Computed values

| Compound | System | Theory | Remark | log10 of the net rate per site in s⁻¹ at 150 °C, ignoring competing reactions | log10 of the net rate per site in s⁻¹ at 250 °C, ignoring competing reactions | log10 of the net rate per site in s⁻¹ at 350 °C, ignoring competing reactions |
|---|---|---|---|---|---|---|
| a-Si₃N₄ with 4.3 NH₂/nm² and 4.3 NH/nm² | reaction [C11H19O2]* + Hf(NMe2)4 → NMe2* + [C11H19O2]Hf(NMe2)3 (Hf(NMe2)4 = tetrakis(dimethylamido)hafnium) at a full inhibitor layer of 2,2,6,6-tetramethyl-3,5-heptanedione (enol) (bound by Hthd + NH2* → C11H19O2* + NH3; 1.7 per nm²), in-plane cell area 1.16 nm², pressure of the gas 10 Pa | transition-state theory on HSE06-D3(BJ)//r2SCAN+rVV10 | not checked against measurements; from a constrained structure, not a true saddle; its edge-sharing tetrahedra may be unusually reactive; one patch of a glass that a learned potential made; the final products' energy is unknown; the slab has a lower form; with estimated vibrations | -86.0 | -70.8 | -60.5 |